low-cristobalite SiO2(101) (single-silanol coverage: 4.9 nm⁻²), band of the Si-O stretch of OH bonded to Si (mixed with the motion of the slab's own bonds; the higher in wavenumber of 2 such; one mode per cell) at the reacting site after the step O-H* + SiMe2(NMe2)2 → O-SiMe2(NMe2)* + HNMe2, simulation cell of 1.6 nm² / rev-vdW-DF2 (remark: not checked against measurements; the product may have lower forms) / infrared intensity (per cell, field normal to the surface) 86 km/mol
TaN (50-52) twin boundary (WC type) / LAK + Landauer transport (remark: the same calculation in r2SCAN missed its lab check on pure metals' clean boundaries; a lower structure may exist; sensitive to the cell, as the crystal has few channels) / specific resistance 173 fΩ m² / mean electron reflection probability 82.8 % / Landauer conductance per area 0.004800 ×10¹⁵ S/m²
RP Ba3Ti2O7, stress-free, space group Fmm2 / r2SCAN+rVV10 (remark: not checked against measurements) / mean bond length of Ba 2.802 Å / shortest bond of Ba 2.736 Å / effective coordination number of Ba 9.9 / largest displacement of Ba from its ideal site 0.07 Å / mean bond length of Ti 1.972 Å / shortest bond of Ti 1.900 Å
bare Ru(0001) slab, HCOOH adsorbed, supercell area of 1.01 nm² / r2SCAN+rVV10 / shortest distance from the molecule's O to the surface's Ru 2.16 Å / elongation of the molecule's most stretched O-H bond on adsorption 4 % / net Bader charge of the adsorbed molecule -0.06 e
*CH2NC → *CHNC + *H over Ir(111) / rev-vdW-DF2 (remark: not checked against measurements) / reaction energy (each species adsorbed separately) 0.21 eV
gas-phase bond fission of BBr3 yielding BBr2 + Br / r2SCAN-D4//ωB97X-D3(BJ) (remark: not checked against measurements) / bond dissociation energy at 0 K 4.12 eV
reaction Al(CH3)3(g) + SiH4(g) → Al(SiH3)(CH3)2(g) + CH4(g) / r2SCAN-D4//ωB97X-D3(BJ) (remark: not checked against measurements) / activation enthalpy at 298 K (from separated reactants, singlet path) 100.8 kJ/mol
Sn at the Ta-terminated Cu(111)/B1-TaN(111) coincidence interface, most compressed Cu site substituted (one solute per 0.72 nm²), 13:9 commensurate cells, misorientation 13.9°, TaN strains -2.3% and -2.3% / DFT (r2SCAN) (remark: not checked against measurements; an idealized interface, with no sites tried inside the TaN; the partner has distorted) / segregation energy from a substitutional site in bulk Cu (negative if bound) 0.62 eV
amorphous Ta2N with one added Mo atom, relaxed from the largest voids, site-averaged / PBEsol on r2SCAN geometries (remark: not checked against measurements; a learned potential made the glass) / solution energy (against bulk Mo) 0.37 eV
dissociative electron capture by gaseous SnCl3Br to give SnCl2Br⁻ and atomic chlorine / PBE0-D3(BJ)//ωB97X-D3(BJ) (remark: not checked against measurements) / thermochemical threshold energy at 0 K -0.51 eV
2H-MoTe2 in P63/mmc, As on Mo's site / r2SCAN+rVV10 with HSE06 band edges (remark: this method missed its lab check on levels) / zero phonon line (hole capture at charge -1) 0.67 eV / relaxation energy (hole capture at charge -1) 0.05 eV / emission width at 300 K (hole capture at charge -1) 0.12 eV
gas-phase reaction SiHFClBr⁻ → SiFClBr + H⁻ / ωB97M-V//ωB97X-D3(BJ) (remark: not checked against measurements) / dissociation energy at 0 K 3.67 eV
wurtzite zinc oxide in P6_3mc, No. 186, P substituting for O (P_O), uncharged, spin moment 1 μB per defect, 1e20 defects per cm³ / PBEsol (partly with r2SCAN force constants) + T-matrix and Boltzmann transport (remark: the same calculation in r2SCAN missed its lab check; leaves out scattering by the defect's spin or reorientation; the change in the bonds probably reaches beyond the atoms calculated; the longest shear waves are probably too slow; sensitive to a small gap between the defect's levels) / mean phonon-defect scattering rate from the force-constant change alone (0.5 THz) 0.23 ns⁻¹ / mean phonon-defect scattering rate from the force-constant change alone (1 THz) 3.1 ns⁻¹
wurtzite gallium nitride, Y substituting for Ga (Y_Ga), charge-neutral / DFT (r2SCAN) / distance from Y to N (the 3 nearest N) 2.18 Å / stretching force constant between Y and N (the 3 nearest N) 10.8 eV/Å² / distance from Y to N (the 4th nearest N) 2.20 Å / stretching force constant between Y and N (the 4th nearest N) 9.4 eV/Å²
Si(100) (2×1) reconstructed surface with every dimer atom capped by one H, reaction Si-H* + Ru(dmpd)2 → Si-Ru(dmpd)* + Hdmpd (with further changes of bonds; Ru(dmpd)2 = bis(2,4-dimethylpentadienyl)ruthenium), supercell area of 1.18 nm² / optB88-vdW//r2SCAN+rVV10 (remark: r2SCAN+rVV10 missed its lab check on barriers; a lower path may exist; crowded by its periodic images; the saddle may be that of another motion) / activation barrier (from the adsorbed state) 1.20 eV / transition-state energy (relative to the separated reactants) 0.40 eV
[Co(C3H4N2)(H2O)5]²⁺ complex in water, octahedral, quartet, ligand bound by 1 ring N, protonated at ring N; ligand, in any protonation state: imidazole / ωB97M-V/SMD//B3LYP-D4 with no outer waters / HOMO energy -9.318 eV / LUMO energy (may be a diffuse state) 0.404 eV / continuum solvation energy -842.6 kJ/mol / dipole moment (about the center of mass) 9.57 D
amorphous InGaZnO4, O atom (bonded to 1 In, 1 Ga and 1 Zn; 3.13 Å from the defect) at an O vacancy (charge +2; the missing O was bonded to 2 In and 2 Ga; nearest metals Ga at 2.2 Å, In at 2.3 Å, Ga at 2.3 Å, In at 2.7 Å and Zn at 3.0 Å) / HSE06 on r2SCAN geometries (remark: such values missed their lab check; a learned potential made the glass; includes a lasting rearrangement of the glass) / quadrupole coupling C_Q of ¹⁷O 4.24 MHz
O-deficient Al-doped monoclinic Hf0.5Zr0.5O2 (P21/c), 6.25% of cations replaced by Al, 1.56% of O sites vacant to balance the dopant and 1.56% more vacant and uncompensated, zero external stress, random alloy modelled by one Hf15Zr15Al2O62 SQS / r2SCAN+rVV10 (remark: not checked against measurements) / Hill bulk modulus 168 GPa / Hill shear modulus 89 GPa
antipolar orthorhombic HfO2 (Pbca) with 3.12 cat.% Y, 3.12 cat.% Sc and charge-compensating oxygen vacancies (1.56% of O sites), zero external stress, random alloy modelled by one Hf30YScO63 SQS / r2SCAN+rVV10 / mean Bader charge of Y 2.25 e / mean Bader charge of Hf 2.73 e / mean Bader charge of Sc 2.09 e / mean Bader charge of O -1.37 e
the reactant complex of the gas-phase ligand exchange Ru(Me-amd)2(CO)2 + SiH2Cl2 → Ru(Me-amd)Cl(CO)2 + SiH2ClN(C(CH3)(NCH3))(CH3), singlet; Me-amd: N,N'-dimethylacetamidinate / PBE0-D3(BJ)//ωB97X-D3(BJ) (remark: not checked against measurements) / enthalpy at 298 K relative to the separated reactants -45.2 kJ/mol
gaseous WCl4Br, name: bromotetrachlorotungsten / PBE0-D3(BJ)//ωB97X-D3(BJ) (remark: not checked against measurements) / vertical ionization energy 8.58 eV / adiabatic ionization energy 8.46 eV / vertical electron affinity 3.08 eV / adiabatic electron affinity 3.35 eV / anion vertical detachment energy 3.55 eV
the aqueous equilibrium [MnCl(H2O)5]²⁺ ⇌ [MnCl(OH)(H2O)4]⁺ + H⁺ / ωB97M-V/C-PCM//B3LYP-D4 with no outer waters and a literature proton hydration energy (remark: the same calculation in ωB97M-V/SMD missed its lab check) / pKa at 25 °C -13.1
clean a-Al2O3 surface, aniline adsorbed, supercell area of 1.11 nm² / ωB97M-V//r2SCAN+rVV10 (remark: not checked against measurements; one patch of a glass that a learned potential made) / molecular adsorption energy (negative if bound) -1.88 eV
splitting of chemisorbed CH3O into adsorbed CH3 and an oxygen adatom on Si-terminated C54-type TiSi2(111) / harmonic transition-state theory on rev-vdW-DF2 (remark: this method missed its lab check on barriers) / log10 of the forward rate constant in s⁻¹ (200 °C) -0.5 / log10 of the forward rate constant in s⁻¹ (300 °C) 2.0 / log10 of the forward rate constant in s⁻¹ (400 °C) 3.8
rock salt GaN with Sc on 33.3% of the cation sites, stress-free, one quasi-random Ga32Sc16N48 cell / DFT (PBEsol) (remark: the same calculation in r2SCAN+rVV10 missed its lab check) / energy relative to the wurtzite phase 330.5 meV per formula unit
electron-impact cracking of OsCl4 gas to OsCl3⁺ + Cl + 2e⁻ / PBE0-D3(BJ)//ωB97X-D3(BJ) (remark: not checked against measurements; a ground state's spin is unsure) / thermochemical threshold energy at 0 K 11.64 eV
P42/nmc-phase ZrO2 whose cation sites are 3.12% Gd and whose anion sites are 1.56% F, zero external stress, random alloy modelled by one Zr31GdO63F SQS / r2SCAN+rVV10 / volume per cation site 33.82 Å³
amorphous In-Ga-Zn oxide (In:Ga:Zn = 5:1:6), O atom (bonded to 1 In and 2 Zn; 3.36 Å from the defect) at an O vacancy holding one H (charge +1; as H on metal; the missing O was bonded to 1 In, 1 Ga and 1 Zn; nearest metals Ga at 1.8 Å, In at 2.0 Å, Zn at 2.8 Å, In at 3.4 Å and Zn at 3.7 Å) / LAK on r2SCAN geometries (remark: such values missed their lab check; a learned potential made the glass) / quadrupole coupling C_Q of ¹⁷O 4.44 MHz
bare (100) face of TiN, reaction [C2H6N]* + Ru(PhEt)(Et-chd) → [C2H6N]Ru(PhEt)* + Et-chd (Ru(PhEt)(Et-chd) = (1-ethyl-1,4-cyclohexadiene)(ethylbenzene)ruthenium) at a full inhibitor layer of bis(dimethylamino)dimethylsilane (bound by SiMe2(NMe2)2 → SiC4H12N* + C2H6N*; 1.1 per nm²), less one molecule per cell,, supercell area of 1.78 nm² / rev-vdW-DF2//r2SCAN+rVV10 (remark: not checked against measurements; from a constrained structure, not a true saddle; its electronic state is in doubt) / transition-state energy (relative to the separated reactants) 2.69 eV / activation barrier (from the adsorbed state) 3.67 eV
amorphous gallium-zinc oxide (1:1 Ga:Zn), Ga atom (bonded to 4 O; 3.85 Å from the defect) at an O vacancy (charge 0; the missing O was bonded to 3 Ga; nearest metals Ga at 1.5 Å, Ga at 1.7 Å, Ga at 2.7 Å, Zn at 3.1 Å and Zn at 3.2 Å) / HSE06 on r2SCAN geometries (remark: such values missed their lab check; a learned potential made the glass; the sign means little, as η is near 1) / quadrupole coupling C_Q of ⁷¹Ga 15.6 MHz
Ge(001)-(2×1)-H surface, neutral B atom on Ge's site, surface supercell of 1.28 nm² / r2SCAN+rVV10 / mean length of the B atom's bonds to the host (in the top atomic layer) 2.13 Å / mean length of the B atom's bonds to the host (in the second atomic layer) 2.12 Å / mean length of the B atom's bonds to the host (in the third atomic layer (between the dimer rows)) 2.17 Å / mean length of the B atom's bonds to the host (in the third atomic layer (under a dimer row)) 2.12 Å / mean length of the B atom's bonds to the host (in the fourth atomic layer (between the dimer rows)) 2.17 Å / mean length of the B atom's bonds to the host (in the fourth atomic layer (under a dimer row)) 2.12 Å
a parallel bilayer of WS2 sliding from AbA BcB to AbA CaC stacking, under a vertical pressure of 1 GPa, sites lettered from the bottom, anions in capitals / r2SCAN+rVV10 (remark: not checked against measurements) / energy of a shear domain wall (Frenkel-Kontorova model) 1.128 eV/nm / energy of a tensile domain wall (Frenkel-Kontorova model) 1.809 eV/nm / width of a tensile domain wall (Frenkel-Kontorova model) 6.14 nm